Within RPBE//r²SCAN+rVV10, originally adsorbate-free β-Si$_{3}$N$_{4}$(10-10) following uptake of 3.0 Cl atoms nm⁻² (1.32 nm² surface cell) (remark: a rebuilt layer, which a real surface needn't reach) is found to have a shift of the vacuum level from the unmodified surface (against the potential deep in the slab) of -0.02 eV.
An O atom (bonded to 2 In and 1 Ga at 1.82 to 2.08 Å) in amorphous mixed oxide of indium, gallium and zinc in the atomic proportions 2:1:1 (quenched, defect-free, sample ID 4) was studied in r²SCAN with semicore states (remark: such values missed their lab check; a learned potential made the glass), where its quadrupole coupling C_Q of ¹⁷O equals 3.66 MHz.
Within r2SCAN meta-GGA, a single F-for-O substitution in amorphous-phase InGaZnO$_{4}$ (O site with Ga–O = 1.89 Å, Zn–O = 2.07, 2.15 Å and In–O = 2.13 Å before defect formation) (remark: a learned potential made the glass; not checked against measurements; one site in one model) is found to have a reaction energy of filling the O vacancy (negative if favourable) (from ½F2, charge 0 when empty and +1 when filled, Fermi level at the conduction band minimum) of -4.74 eV and a reaction energy of filling the O vacancy (negative if favourable) (from ½F2, charge +2 when empty and +1 when filled, Fermi level at the conduction band minimum) of -3.89 eV.
Within HSE06+rVV10 on r²SCAN+rVV10 geometries, one copper atom on free-standing graphene with a single carbon vacancy whose 3 rim atoms are replaced by nitrogen (remark: the same calculation in r2SCAN+rVV10 missed its lab check) is found to have a binding energy (at its deepest site, against the free atom, positive if bound) of 3.37 eV, an energy relative to the free atom (at the transition state for passing through) of -2.10 eV, an energy relative to an adatom on the pristine sheet (at its deepest site) of -3.12 eV and an energy relative to an adatom on the pristine sheet (at the transition state for passing through) of -1.85 eV.
the transition state in the aqueous cleavage of the Ge-Si bond of Ge(SiH3)2(OH)-SiH3 (a cluster model of SiGe) by water (3 further explicit waters, in pure water, direct path with no adduct; at this point: Ge-O forms, Ge-Si breaks and H transfer) was studied in ωB97M-V/SMD//B3LYP-D4, where its Ge-Si Wiberg bond order (bond to the leaving group) equals 0.12, its intrinsic atomic orbital charge on the central Ge equals 0.78 e, its intrinsic atomic orbital charge on the leaving Si equals -0.23 e and its Ge-O Wiberg bond order (forming bond) equals 0.54.
The reaction O-H* + SiHCl3 → O-SiHCl2* + HCl on methylated amorphous SiO$_{2}$ as a model for SiOCH, with 2.8 Si–CH$_{3}$ nm⁻² and 1.4 OH nm⁻² (1.45 nm² slab cell, gas phase at 10 Pa) was studied in transition-state theory on r²SCAN+rVV10 (remark: this method missed its lab check on sticking probabilities; a higher saddle may lie on the way; one patch of a glass that a learned potential made; the slab may have a lower form), where its Arrhenius activation energy of the reaction from the adsorbed state (250 °C) equals 0.87 eV, its log10 of the prefactor of the reaction from the adsorbed state in s⁻¹ (250 °C) equals 11.2, its log10 of the rate constant of the reaction from the adsorbed state in s⁻¹ (250 °C) equals 2.9, its log10 of the reverse rate constant in s⁻¹ (250 °C) equals 0.0 and its log10 of the reaction probability per collision (250 °C) equals -9.3.
regular Si-O bonding site near the all-amorphous interface of SiO$_{2}$ on InGaZnO$_{4}$ (0.1 Å into the amorphous InGaZnO4 from interface 2, total charge 0, reaction: Si-O + H2O → Si-OH + H-O) was studied in r2SCAN meta-GGA (remark: one path at one site in one model; the products have a lower arrangement; only H's modes are counted, with one too many at the saddle; not checked against measurements), where its zero-point correction to the forward barrier (with hydrogen) equals -0.074 eV, its zero-point correction to the forward barrier (with deuterium) equals -0.052 eV, its zero-point correction to the reverse barrier (with hydrogen) equals -0.056 eV, its zero-point correction to the reverse barrier (with deuterium) equals -0.039 eV, its zero-point correction to the reaction energy (with hydrogen) equals -0.018 eV and its zero-point correction to the reaction energy (with deuterium) equals -0.013 eV.
gaseous SiFCl2 (name: dichlorofluorosilyl radical) was studied in ωB97M-V//ωB97X-D3(BJ) (remark: not checked against measurements), where its vertical ionization energy equals 9.39 eV, its vertical electron affinity equals 1.88 eV and its anion vertical detachment energy equals 3.72 eV.
C on the N site in aluminium nitride (charge -1, atom: N with 4 Al at 1.87 to 1.92 Å, 3.1 Å from the defect) was studied in HSE06 ΔSCF on r²SCAN geometries (remark: such values missed their lab check), where its core-level N 1s binding-energy shift (relative to the perfect crystal) equals -0.63 eV.
a single Ru adatom on the Ru_0.75Ni_0.25 surface alloy on Ru(0001) (alloyed in the top layer only) was studied in r²SCAN+rVV10 (remark: this method missed its lab check on metal adatoms; the added element's arrangement is assumed), where its adsorption energy from the free atom (negative if bound) equals -5.399 eV.
Within r²SCAN-D4//ωB97X-D3(BJ), the gas-phase ion-pair process e⁻ + TiCl(NH$_{2}$) → TiCl⁺ + NH$_{2}$⁻ + e⁻ (remark: not checked against measurements) is found to have a thermochemical threshold energy at 0 K of 10.58 eV.
Within rev-vdW-DF2, the decomposition Al(C$_{2}$H$_{5}$)Cl$_{2}$* → Al(C$_{2}$H$_{5}$)Cl* + Cl* over Al-terminated γ-TiAl(110) is found to have a Al-Cl distance in the transition state (breaking bond) of 3.21 Å, a magnitude of the transition state's imaginary frequency (rigid slab) of 63 cm-1, a net Bader charge on the adsorbate in the transition state of -1.34 e and a zero-point correction to the forward barrier of -0.01 eV.
the dissociation step *W(CH$_{3}$)$_{2}$(CH) → *W(CH$_{3}$)$_{2}$ + *CH on the (110) facet of W was studied in harmonic transition-state theory on RPBE//rev-vdW-DF2 (remark: the saddle has no imaginary mode on a rigid slab; the barrier may be too low, as DFT didn't follow the whole path), where its log10 of the forward rate constant in s⁻¹ (200 °C) equals 6.8, its log10 of the forward rate constant in s⁻¹ (300 °C) equals 7.8, its log10 of the forward rate constant in s⁻¹ (400 °C) equals 8.4 and its log10 of the backward rate constant in s⁻¹ (300 °C, per site at unit coverages) equals 5.4.
Within r²SCAN+rVV10, w-GaN:In with In at 16.7% of cation sites (no applied stress, one quasirandom Ga$_{40}$In$_{8}$N$_{48}$ supercell, single-domain homogeneous reversal by way of the h-BN-type structure) is found to have a mean travel of the anions relative to the cations of 1.291 Å and an effective charge of an anion over its travel of -2.97 e.
W on the C site in 4H-carborundum (4H, C h-site, q = 0, off-site relaxed W, akin to an interstitial plus adjacent vacancy, n$_{def}$ = 1 × 10^20 cm^-3) was studied in PBEsol (partly with r²SCAN force constants) + T-matrix and Boltzmann transport (remark: the same calculation in r2SCAN missed its lab check; from a small supercell, whose images affect the defect strongly), where its lattice thermal conductivity at 300 K (perpendicular to c) equals 96.7 W/(m K) and its lattice thermal conductivity at 300 K (along c) equals 90.8 W/(m K).
Within r2SCAN meta-GGA, substitutional Cl on the Si site at the Σ3 (111)[1-10] symmetric tilt grain boundary in NiSi$_{2}$ (fluorite structure) (one solute per 0.88 nm² of boundary area) (remark: not checked against measurements) is found to have a segregation energy from a substitutional site in bulk NiSi2 (negative if bound) (most stable site) of -2.11 eV.